r2SCAN + Boltzmann transport with a constant relaxation time gives YRh2Si2 (I4/mmm, no. 139) (r2SCAN structure) (remark: this method missed its lab check on Hall coefficients for a constant mean free path) an initial slope dρ_H/dB of the ordinary Hall resistivity for B ∥ a at 295 K (negative if electron-like) of 6.90 ×10⁻¹⁰ m³/C, an ordinary Hall resistivity per unit field ρH/B at 295 K for weak B along c (negative for electron-like conduction) of 6.84 ×10⁻¹⁰ m³/C and a directionally averaged low-field Hall coefficient R0 at T = 295 K of 6.88 ×10⁻¹⁰ m³/C.

r2SCAN+rVV10//rev-vdW-DF2 predicts that the Al(CH3)2ClI* + TiI3* → Ti(CH3)I3* + Al(CH3)ClI* step on the (110) surface of Al3Ti with Al termination (remark: this method puts whole depositions too far uphill; may include the slab's own magnetism) has a reaction energy E_rxn, non-interacting separate adsorbates of -0.52 eV.

PBE0-D3(BJ)//ωB97X-D3(BJ) gives the gas-phase dissociation iPrCpH → C7H9 (SMILES C[CH]C1=CC=CC1) + CH3 (parent molecule: 1-isopropylcyclopentadiene) (remark: not checked against measurements) a bond dissociation energy (BDE) at 0 K of 2.69 eV.

HSE06 gives In incorporated on the Hf sublattice in tetragonal hafnium oxide (remark: the host's gap may be too narrow; not checked against measurements) a charge-state transition level (−1/−3) referenced to the VBM of 5.42 eV and a charge-state transition level (−1/−3) under the CBM of 0.89 eV.

HSE06 on r2SCAN geometries gives an In atom (neighbours O at 2.01, 2.08, 2.09 and 2.11 Å; nearest metal Zn at 3.02 Å; 3.68 Å from the defect) at interstitial H (charge 0; as H on metal; nearest metals Zn at 1.8 Å, Ga at 3.1 Å, Zn at 3.2 Å, In at 3.2 Å and In at 3.3 Å) in amorphous InGaZnO4 of low density (5.24 g/cm³) (remark: a learned potential made the glass; this form is never the stable one in HSE06) a s-channel spin population in the atom's projector augmented-wave sphere of 0.000 electrons, a p component of the local spin magnetization in the PAW sphere of 0.000 electrons and a d-orbital spin population in the atom's PAW sphere of 0.000 electrons.

r2SCAN+rVV10 predicts that the reaction N-H* + HfCl4 → N-HfCl3* + HCl at a full inhibitor layer of CF3COOH (bound by CF3COOH + NH2* → C2O2F3* + NH3; 3.4 per nm²), less one molecule per cell, on a-Si3N4 surface bearing 4.3 NH2 groups and 4.3 NH groups per nm² (1.16 nm² cell) (remark: one patch of a glass that a learned potential made; the slab has a lower form) has an atoms-in-molecules (AIM) charge of the reacting N atom at the transition state of -1.70 e, an atoms-in-molecules (AIM) charge of the reacting H atom at the transition state of 0.43 e, an atoms-in-molecules (AIM) charge of the reacting Hf atom at the transition state of 2.52 e and an atoms-in-molecules (AIM) charge of the reacting Cl atom at the transition state of -0.59 e.

r2SCAN predicts that a Ga atom (bonded to 5 O at 1.88 to 2.01 Å) in amorphous InGaZnO_x (In/Ga/Zn molar ratio 5/1/3) (defect-free, quenched sample 3) (remark: such values missed their lab check; a learned potential made the glass) has a ⁷¹Ga QCC (C_Q) of -15.4 MHz and an asymmetry parameter of the nuclear quadrupole interaction of 0.60.

scalar-relativistic r2SCAN predicts that an isolated system of one neutral carbon atom and one neutral argon atom (lowest electronic state found, the interaction energy over the bare nuclei's repulsion) (remark: not checked against measurements) has a screening function χ at an internuclear separation of 0.1 Å of 0.524, a screening function χ at an internuclear separation of 0.125 Å of 0.462, a screening function χ at an internuclear separation of 0.15 Å of 0.411, a screening function χ at an internuclear separation of 0.2 Å of 0.331, a screening function χ at an internuclear separation of 0.25 Å of 0.266 and a screening function χ at an internuclear separation of 0.3 Å of 0.213.

RPBE//rev-vdW-DF2 gives Nb5N6 (P6_3/mcm, no. 193) (remark: not checked against measurements) a harmonic formation free energy at 200 °C relative to solid Nb and gaseous N2 at 1 bar of -0.662 eV per atom, a harmonic formation free energy at 300 °C relative to solid Nb and gaseous N2 at 1 bar of -0.609 eV per atom and a harmonic formation free energy at 400 °C relative to solid Nb and gaseous N2 at 1 bar of -0.556 eV per atom.

detailed balance with unit sticking on r2SCAN+rVV10//rev-vdW-DF2 predicts that Ni(Me-amd)2 adsorbed on Si-terminated NiSi2(111) (Me-amd: N,N'-dimethylacetamidinate) (remark: the same calculation in rev-vdW-DF2 missed its lab check on binding energies) has a log10 of the desorption rate constant in s⁻¹ at 200 °C of -23.4, a log10 of the desorption rate constant in s⁻¹ at 300 °C of -15.6 and a log10 of the desorption rate constant in s⁻¹ at 400 °C of -10.2.

PBEsol on r2SCAN+rVV10 geometries gives Sr-site co-doped Ruddlesden-Popper Sr2TiO4 (1 La + 1 Na per 4-formula-unit cell) (lowest arrangement found, stress-free, space group Cm, the ideal Ruddlesden-Popper cell's axes a ≤ b) (remark: not checked against measurements) a mean Born effective charge Z*aa of La of 3.95 e, an average Born effective charge of La along the b axis of 3.95 e, an average dynamical effective charge of lanthanum in the c direction of 4.24 e, a mean Born effective charge Z*aa of Na of 1.10 e, an average Born effective charge of Na along the b axis of 1.10 e and an average dynamical effective charge of sodium in the c direction of 1.28 e.

B2GP-PLYP-D3(BJ)//ωB97X-D3(BJ) gives gaseous PhNHMe (name: N-methylaniline) an IP_vert of 7.65 eV and an adiabatic IE of 7.40 eV.

r2SCAN+rVV10 gives one CO molecule in OSG (SiCOH) with one methyl group per three Si atoms (modeled as Si30C10O55H30) (at one cell's lowest site, centred 2.58 Å from the nearest atom of the undisturbed glass, closest contact C to H 2.69 Å, at rest) (remark: the glass is a bond-switching model) a highest harmonic normal-mode frequency of the gas species with the glass network fixed of 2170 cm⁻¹, a harmonic vibrational frequency of the guest's 2nd highest mode with the glass atoms frozen of 150 cm⁻¹, a 3rd highest harmonic vibrational wavenumber of the guest in the rigid glass of 120 cm⁻¹, a harmonic wavenumber ν̃ of the 4th highest guest mode in a rigid glass matrix of 90 cm⁻¹ and a harmonic wavenumber ν̃ of the 5th highest guest mode in a rigid glass matrix of 70 cm⁻¹.

HSE06 predicts that CoAs2 (Pnnm) (r2SCAN structure, axes c < a < b) has a ballistic conductance per unit area across the (001) plane of 0.522 ×10¹⁵ S/m², a ballistic conductance per unit area across the (100) plane of 0.192 ×10¹⁵ S/m², a ballistic conductance per unit area across the (010) plane of 0.172 ×10¹⁵ S/m², a ballistic conductance per unit area across the (110) plane of 0.179 ×10¹⁵ S/m², a ballistic conductance per unit area across the (101) plane of 0.449 ×10¹⁵ S/m² and a ballistic conductance per unit area across the (011) plane of 0.461 ×10¹⁵ S/m².

optB88-vdW//rev-vdW-DF2 predicts that cyclo[CH2CH2CH2CH2CH] adsorbed on Si-terminated MnP-type RhSi(011) (axes b < a < c) (remark: the same calculation in rev-vdW-DF2 missed its lab check) has an E_f (vs. CH4(g), H2(g)) of 2.86 eV.

DD-RSH-CAM predicts that Si on Sb's site in rhombohedral Sb2Te3 (R-3m) has a shortest Si–Te bond length, q = -1 of 2.77 Å and a Si displacement from the ideal lattice site, charge state -1 of 0.03 Å.

r2SCAN-D4//rev-vdW-DF2 gives the sublimation 1/2 Ga2(C8H14BO)2(tBu)4(s) → GaBC16H32O(g) (C8H14BO has SMILES [O-]B1C2CCCC1CCC2) (molecular crystal, space group P1, 1 formula unit per primitive cell) (remark: the same calculation in rev-vdW-DF2 missed its lab check on differences between like compounds) a ΔE_sub (static, no vibrations) of 166.7 kJ/mol and an enthalpy of sublimation at 298 K, estimated as the static sublimation energy minus 2RT of 161.8 kJ/mol.

r2SCAN predicts that Ni impurity in rhodium (Fm-3m, no. 225) (remark: this method missed its lab check on differences between solutes) has an activation energy for vacancy-mediated diffusion at equilibrium, referenced to the most stable site of 3.46 eV.

r2SCAN with semicore states gives a Zn atom (bonded to 4 O at 1.95 to 2.00 Å) (the higher in coupling of 2 such) in amorphous In-Ga-Zn oxide (In:Ga:Zn = 5:1:6) (defect-free, quenched sample 1) (remark: such values missed their lab check; a learned potential made the glass) a ⁶⁷Zn NMR quadrupolar coupling parameter C_Q of 13.5 MHz.

r2SCAN-D4//ωB97X-D3(BJ) gives gaseous Ni(dmap)⁺ (triplet, cation of: (1-dimethylamino-2-propoxo)nickel) (remark: the singlet is spin-contaminated, so the true gap may differ much) an Eel(S = 0) − Eel(S = 1) of 0.28 eV.

DD-r2SCAN gives N incorporated on the O sublattice in rutile tin dioxide (in its lowest form at each charge) (remark: not checked against measurements) a lowest eigenvalue of the elastic dipole tensor in charge state -1, with the Fermi level at the VBM (positive for lattice expansion) of 3.4 eV, an elastic dipole tensor, middle principal component, q = -1, EF at VBM, positive if the defect expands the lattice of 5.3 eV and a largest principal value of the elastic dipole tensor in charge state -1 with the Fermi level at the VBM (positive for lattice expansion) of 6.2 eV.

r2SCAN+rVV10 gives the non-polar Pbcn phase of HfO2 with 6.25% of the cations replaced by Al and 1.56% of the O sites vacant for charge compensation (clamped to the polar phase's (111) plane at +1% biaxial strain, in its own lowest orientation, one quasi-random Hf30Al2O63 cell) an effective coordination number (ECN) of Al of 5.4, a mean bond length of aluminum atoms of 1.903 Å, an effective coordination number (ECN) of Hf of 5.8, a mean bond length of hafnium atoms of 2.087 Å, an effective coordination number (ECN) of O of 2.9 and a mean bond length of oxygen atoms of 2.073 Å.

LAK on r2SCAN geometries predicts that a Zn atom (bonded to 4 O; 2.35 Å from the defect) at interstitial H (charge +1; as a hydroxyl; nearest metals Zn at 2.3 Å, Zn at 2.3 Å, Zn at 2.5 Å, In at 2.6 Å and In at 2.7 Å) in amorphous In-Ga-Zn oxide (In:Ga:Zn = 3:1:2) (remark: such values missed their lab check; a learned potential made the glass; the sign means little, as η is near 1) has a ⁶⁷Zn NMR quadrupolar coupling parameter C_Q of -23.6 MHz.

r2SCAN predicts that interstitial O next to interstitial O in beta-Ga2O3 (C2/m) (charge +2, on the O site with 3 Ga at 1.84 to 1.94 Å) (remark: such values missed their lab check) has an initial-state ΔEB(O 1s), defective minus perfect crystal, for a single atom 0.7 Å from the defect centre (lower signed value of 2 site types there) of 5.80 eV, an initial-state O 1s core-level shift (CLS, binding-energy scale) from pristine bulk for one atom in the shell 0.7 Å from the defect center, higher in value of the shell's 2 site classes of 6.03 eV, an initial-state ΔEB(O 1s), defective minus perfect crystal, for a single atom 1.8 Å from the defect centre (lower signed value of 2 site types there) of 3.39 eV, an initial-state O 1s core-level shift (CLS, binding-energy scale) from pristine bulk for one atom in the shell 1.8 Å from the defect center, higher in value of the shell's 2 site classes of 4.20 eV, an initial-state O 1s core-level binding energy shift relative to the pristine crystal for an atom 2.5 Å from the defect center of 0.49 eV and an initial-state O 1s core-level binding energy shift relative to the pristine crystal for an atom 2.6 Å from the defect center of 0.81 eV.

r2SCAN+rVV10 predicts that one Co atom on free-standing monolayer InSe with one Se vacancy in the upper face (remark: not checked against measurements; from below, a trap on the path costs more to leave) has a through-layer migration barrier for an atom landing on the upper face, relative to its landing site of 0.76 eV and a through-sheet diffusion barrier from below, starting at the landing site of 0.38 eV.

ωB97M-V in PySCF gives the gas-phase reaction SiH2Br2 → SiHBr + HBr (remark: this method missed its lab check on main-group barriers) an enthalpy of activation at 298 K for a single step of 272.8 kJ/mol.

r2SCAN-D4//ωB97X-D3(BJ) predicts that gaseous IrH(CO) (name: carbonylhydridoiridium) (remark: not checked against measurements; includes a large, rough spin-orbit shift) has an adiabatic electron affinity (AEA) of 2.01 eV.

transition-state theory with Eckart tunneling on r2SCAN-D4//ωB97X-D3(BJ) gives the abstraction reaction GeCl4 + SiCl3 → GeCl3 + SiCl4 in the gas phase a log10 of the high-pressure-limit rate constant (cm³ molecule⁻¹ s⁻¹) at 100 °C of -14.9, a log10 of the high-pressure-limit rate constant (cm³ molecule⁻¹ s⁻¹) at 200 °C of -14.7, a log10 of the high-pressure-limit rate constant (cm³ molecule⁻¹ s⁻¹) at 300 °C of -14.6 and a log10 of the high-pressure-limit rate constant (cm³ molecule⁻¹ s⁻¹) at 400 °C of -14.5.

ωB97X-D3(BJ) predicts that the gas-phase reaction Hf(CH3O)3Cp + cyclo[OSiH2OSiH2] → Hf(OSiH2OSiH2(cyclo[CHCHCHCHCH]))(CH3O)3 (second reactant: a molecular model of a siloxane ring of two Si; surface modeled: silica) has a r(Hf–C) of the reacting bond in the first reactant of 2.51 Å, a MBO(Hf–C) for the reacting bond in the first reactant of 1.56, a Hirshfeld atomic charge on hafnium in reactant 1 of 0.73 e, a bond distance d(Si–O) (reactant 2, reacting bond) of 1.68 Å, a Mayer bond order of the reacting Si-O bond in the second reactant of 1.06 and a Hirshfeld partial charge on Si at the reaction site of the second reactant of 0.5 e.

ωB97M-V//ωB97X-D3(BJ) predicts that gaseous Ca(OH) (name: hydroxocalcium) (remark: not checked against measurements) has an IP_vert of 5.42 eV, an adiabatic IE of 5.37 eV, an EA (vertical) of 0.77 eV, an adiabatic electron affinity (AEA) of 0.82 eV and a vertical detachment energy (VDE) of the anion of 0.82 eV.

transition-state theory on r2SCAN+rVV10 gives one Xe atom in low-density amorphous SiO2 network (at one cell's bottleneck, in a ring of 9 Si and 9 O atoms, centred 2.69 Å from the nearest atom of the undisturbed glass, closest contact Xe to O 3.06 Å) (remark: not checked against measurements; the glass is a bond-switching model; may hold only below about 10^4 Pa; the top is approximate, as no saddle converged; uncertain by an order of magnitude or more; a real film may be far more permeable) a log₁₀[P/(mol m⁻¹ s⁻¹ Pa⁻¹)] (that cell, dilute gas, 25 °C) of -19.2.

r2SCAN predicts that wurtzite Al0.75Sc0.25N with Ca on 4.17% of the cation sites and Zr on 4.17% of the cation sites (stress-free, one quasi-random Al32Sc12Zr2Ca2N48 cell, lowest unconstrained path found for polarization reversal in 48 formula units) (remark: not checked against measurements) has an activation barrier for ferroelectric switching of 62.8 meV per formula unit.